First-principles data

We ran DFT (r2SCAN) on an In atom (neighbours O at 2.08, 2.13, 2.15, 2.21, 2.21 and 2.25 Å; nearest metal Ga at 2.82 Å) in amorphous In-Ga-Zn oxide (In:Ga:Zn = 1:4:1) (defect-free, quenched sample 2) (remark: not checked against measurements; a learned potential made the glass) and found that its initial-state In 1s core-level shift (CLS) from the mean In binding energy in the defect-free film is -0.31 eV.
We ran HSE06-D3(BJ)//r2SCAN+rVV10 on the reaction SiH2Cl* + H* → SiH2* + HCl(g) (elimination from an adsorbed fragment; the group's Cl leaves with the other site's H) at two neighbouring atoms of a step's edge (Si-SiH2Cl and Si-H) on otherwise H-terminated Si(001)-(2×1) with nonrebonded SB steps (4.73 nm² cell) (remark: not checked against measurements) and found that its reaction energy to infinitely separated products (best site among those sampled) is 1.98 eV.
We ran PBE0-D3(BJ) on the gas-phase reaction TaF4(OtBu) → TaF3(OtBu) + F and found that its Ta-L bond length in the reactant (L = leaving ligand, bound through F) is 1.890 Å, its Σ(Wiberg-Mayer bond orders) to the leaving ligand is 0.75, its k_rel (relaxed force constant) of the bond undergoing dissociation is 390 N/m, its atoms-in-molecules (AIM) charge on the leaving ligand in the reactant is -0.69 e and its unrelaxed electronic dissociation energy is 673 kJ/mol.
When a C atom (bonded to 2 H and 2 C) of intact adsorbed EtCOOH on amorphous Al2O3 with 7.2 OH per nm² (coverage 0.90 per nm²) is calculated with r2SCAN ΔSCF on r2SCAN+rVV10 geometries (remark: one small patch, and a learned potential made the glass; the surface is metastable, as it has a lower form), the C 1s core-level binding energy (CLBE, from the surface's pre-adsorption vacuum level, aligned to one measured peak) is 291.17 eV.
When a free pair of neutral arsenic and tellurium atoms (lowest electronic state found, head-on collision, by centre-of-mass energy) is calculated with scalar-relativistic MP2 (remark: not checked against measurements), the distance of closest approach at 1 eV is 1.884 Å, the distance of closest approach at 3 eV is 1.812 Å, the distance of closest approach at 10 eV is 1.653 Å, the distance of closest approach at 30 eV is 1.437 Å, the distance of closest approach at 100 eV is 1.154 Å and the distance of closest approach at 300 eV is 0.909 Å.
We ran DFT-PBEsol on sphalerite-type AlN with 8.33% Zn occupancy of the cation sites and 8.33% O occupancy of the anion sites (stress-free, one quasi-random Al44Zn4N44O4 cell) (remark: the same calculation in HSE06 missed its lab check) and found that its calculated bandgap energy (counting any defect levels) is 3.06 eV.
We ran harmonic transition-state theory on r2SCAN+rVV10//rev-vdW-DF2 on the surface reaction CH2NC_ads → CHNC_ads + H_ads on single-crystal Rh(111) (remark: the same calculation in rev-vdW-DF2 missed its lab check on barriers; the slab's lower magnetic state isn't used) and found that its log₁₀ of the forward rate constant k_f (s⁻¹) at 200 °C is 7.9, its log₁₀ of the forward rate constant k_f (s⁻¹) at 300 °C is 8.6, its log₁₀ of the forward rate constant k_f (s⁻¹) at 400 °C is 9.1 and its log10 of the backward rate constant in site⁻¹ s⁻¹ at 300 °C and unit coverages is 7.8.
When Ca on Zr's site in monoclinic ZrO2 (space group P21/c) (net spin 1 μB at charge -1 and 0 μB at charge -2) is calculated with DFT (r2SCAN) (remark: one charge is never the lowest (negative U); such energies were too low in their lab check), the vertical optical emission energy, conduction band to defect, charge -1 before capture is 3.00 eV.
When a surface step running in the [010] direction on the (100) facet with aluminum termination of NiAl (space group Pm-3m) (unreconstructed, one layer high, from the vicinal (201) surface with terraces 5.7 Å wide, second lowest-energy edge termination in PBEsol at midway chemical potentials, whose least coordinated atom is Al with 6 neighbours, with 0.5 more Al atoms per period than the crystal and its terraces would have, for the Ni atom with 12 neighbours within 2.98 Å) is calculated with DFT-PBEsol, the displacement Δz from the ideal bulk site along the outward normal of the vicinal surface is 0.09 Å, the mean signed deviation of bond lengths from their bulk values is 1.0 % and the centre of the occupied d band (ε_d − E_F) is -2.31 eV.
We ran ωB97M-V//r2SCAN+rVV10 on the reaction Sc(acac)3* + 3 H* (on O) → Sc vacancy holding 3 H + Sc(acac)3(g) at a top Sc atom (originally bonded to 5 O) on pristine bixbyite Sc2O3(111) surface (1.67 nm² cell) (remark: not checked against measurements; a state may be metastable; the last uptake includes an O atom's return to its site) and found that its ΔE_des of the etch product is 3.74 eV.
When the reaction TiBr4* + SiCl3* → TiBr3* + SiBrCl3* on Si/Ti-terminated C54-TiSi2(131) (axes a < b < c) is calculated with RPBE//rev-vdW-DF2 (remark: this method puts whole depositions too far uphill), the reaction energy relative to isolated adsorbed species, without coadsorbate interactions is 0.98 eV.
When the etch step (*N)2(*NH)Si(OH) + H2O(g) → (*N)(*NH)Si(OH)2 + *NH (H2O breaking the Si-N back bond (to *N)) on β-Si3N4(0001) (OH: 6.0 nm⁻², NH: 6.0 nm⁻²) (1.50 nm² cell) is calculated with transition-state theory on HSE06-D3(BJ)//r2SCAN+rVV10 with a CCSD(T) cluster correction (remark: r2SCAN+rVV10 missed its lab check on barriers; the surface is metastable, as it has a lower form), the log₁₀[r(1 Torr, 25 °C)/s⁻¹] for reaction from the gas phase (r per free site) is -24.6, the log₁₀[r(1 Torr, 250 °C)/s⁻¹] for reaction from the gas phase (r per free site) is -13.4, the log₁₀[r(1 Torr, 600 °C)/s⁻¹] for reaction from the gas phase (r per free site) is -7.3, the log10(k/s⁻¹) for barrier crossing from the adsorbed state at 25 °C is -22.3, the log10(k/s⁻¹) for barrier crossing from the adsorbed state at 250 °C is -7.5 and the log10(k/s⁻¹) for barrier crossing from the adsorbed state at 600 °C is 0.3.
When a Zn atom (bonded to 3 O; to 4 O without the defect; 2.29 Å from the defect) at an O vacancy (charge +2; the missing O was bonded to 1 Ga and 3 Zn; nearest metals Zn at 1.8 Å, Zn at 2.3 Å, Zn at 2.3 Å, Ga at 2.3 Å and Ga at 3.2 Å) in amorphous InGaZnO_x (In/Ga/Zn molar ratio 1/1/4) is calculated with LAK on r2SCAN geometries (remark: such values missed their lab check; a learned potential made the glass; includes a lasting rearrangement of the glass), the electric quadrupole interaction constant C_Q(⁶⁷Zn) is 52.8 MHz.
When the 14 O atoms (those within 4 Å of the defect) at an O vacancy holding one H (charge -1; as H on metal; the missing O was bonded to 3 In; nearest metals In at 1.4 Å, In at 2.1 Å, In at 2.3 Å, Zn at 2.9 Å and Zn at 3.3 Å) in amorphous In-Ga-Zn oxide (In:Ga:Zn = 4:2:3) is calculated with DFT (r2SCAN) (remark: not checked against measurements; a learned potential made the glass; it may ionize in a larger cell; metals trap two of the electrons, and in HSE06 such forms are almost never as stable as charge +1; without the cell's charged background, about 0.2 eV higher per unit of positive charge), the mean initial-state ΔE_B(O 1s) relative to the same atoms with no defect is -0.12 eV.
We ran RPBE ΔSCF on r2SCAN+rVV10 geometries on a surface Ti atom (bonded to H and 5 N; 0.1 Å above the adsorbate-free surface's top heavy atom) beside reacted HF (split into F (on Ti) and H (on Ti)) on bare, unpassivated (100) TiN (coverage 0.86 per nm²) (remark: its lab check passed, but had no case like this; its calibration, in a metal, may not carry over; other products may be lower) and found that its E_B(Ti 2p3/2) (E_F = 0, calibrated to one experimental line) is 454.96 eV.
When N on O's site in amorphous In-Zn oxide (In:Zn = 1:2) (at an O site originally bonded to Zn at 1.88 Å, In at 2.03 Å, In at 2.05 Å, Fermi level at the conduction band minimum, against ½N2 and ½O2) is calculated with DD-PBE0 (remark: a learned potential made the glass; not checked against measurements, and a related check on crystals missed; one site in one model), the energy required to form the defect in charge state +1 is 5.65 eV and the energy required to form the defect in charge state -1 is 3.58 eV.
We ran HSE06 ΔSCF on r2SCAN+rVV10 geometries on a Br atom (bonded to Hf; accepting an H bond from O; one of 3 alike) of intact adsorbed HfBr4 on amorphous HfO2 surface with OH at an areal density of 6.7 nm⁻² (coverage 0.84 per nm²) (remark: its lab check passed, but had no case like this; one small patch, and a learned potential made the glass) and found that its Br 3d5/2 core-level binding energy (CLBE, from the surface's pre-adsorption vacuum level, aligned to one measured peak) is 73.26 eV.
We ran ωB97X-D3(BJ) on gaseous WCl2⁺ (quartet, cation of: tungsten dichloride) and found that its harm. freq. (mode 1/3, ascending) is 71 cm^-1, its harm. freq. (mode 2/3, ascending) is 471 cm^-1 and its harm. freq. (mode 3/3, ascending) is 488 cm^-1.
We ran r2SCAN+rVV10 on the reaction Si-CH3 + H2S → Si-SH + CH4 of one molecule with one Si-CH3 bond in amorphous SiCN:H dielectric whose H atomic fraction is 39% (represented by Si36N22C28H54) (at one 1.85 Å bond picked as typical, with the attacked Si bonded to 1 H, 2 N and 1 C, and the leaving C to 3 H and 1 Si at angles of 110°, 111° and 111° to the bond, in the product) (remark: the glass is a bond-switching model) and found that its distance between the attacked Si and the S of the molecule is 2.13 Å.
When indium ad-atom on a free-standing InSe sheet one layer thick is calculated with hybrid DFT (HSE06) (remark: depends on the cell's size; such values missed their lab check), the trap level E_t − E_v (0/1-) is 2.50 eV, the trap depth E_c − E_t (0/1-) is -0.23 eV and the (0/-1) transition level referenced to vacuum is -3.93 eV.
We ran r2SCAN ΔSCF on interstitial Ta in 4H-SiC (space group P63mc) (4H polytype, charge +1, atom: Ta with 6 C at 2.12 to 2.47 Å and 6 Si at 2.26 to 2.65 Å, part of the defect) (remark: such values missed their lab check, which had only other elements; the frozen core may make Ta's shifts 10 to 20% too large) and found that its Ta 4f binding energy minus that of tantalum substituting for silicon in charge state +1 is -2.63 eV, its initial-state Ta 4f binding-energy shift with respect to the Ta_Si defect with charge +1 is -2.50 eV and its final-state screening term in ΔE_B(Ta 4f) relative to Ta_Si(q = +1) is -0.13 eV.
We ran r2SCAN+rVV10 + SOC on C-for-Cl substitution in a freestanding monolayer of BiOCl (remark: the same atoms are lower as another defect; one charge is never the lowest in HSE06 (negative U); such values missed their lab check) and found that its trap level E_t − E_v (2+/1+) is 2.31 eV, its trap depth E_c − E_t (2+/1+) is 0.54 eV, its (+2/+1) transition level referenced to vacuum is -5.43 eV, its trap level E_t − E_v (1+/0) is 3.46 eV, its trap depth E_c − E_t (1+/0) is -0.61 eV and its (+1/0) transition level referenced to vacuum is -4.28 eV.
We ran r2SCAN with HSE06 band edges on the point defect Ca_Al in InAl7N8 (space group Cm) (an ordered alloy, on the 2a site with 4 N neighbours at a mean 1.91 Å, with the pure elements as reservoirs) (remark: not converged with the cell's size; not checked against measurements) and found that its defect formation energy at mid-gap is 2.79 eV and its equilibrium charge state for a mid-gap Fermi level is -1 e.
We ran r2SCAN+rVV10//rev-vdW-DF2 on the dissociation of adsorbed Mo(NH3)Br2 into adsorbed Mo(NH3)Br and Br on Mo/N-terminated β-Mo2N(001) (remark: the same calculation in rev-vdW-DF2 missed its lab check) and found that its E_a from the adsorbed reactant is 0.56 eV.